Simulation summary

| Crystal | Case | Functional | Shortest N-Ni bond length between adsorbate and surface [Å] |
|---|---|---|---|
| N2 on clean Ni(111) | associative (non-dissociative) adsorption at 1.20 nm⁻² | rev-vdW-DF2 | 1.80 |